{"compound": "tetragonal Y2Ge2SCl", "space_group": "P4/nmm", "method": "r2SCAN+rVV10", "atomic volume [Å3/atom]": 20.7}
{"compound": "rhombohedral GdScO2(02-21)", "space_group": "R-3m", "method": "DFT (r2SCAN)", "remark": "may be polar", "surface energy per unit area [J/m^2]": 1.03}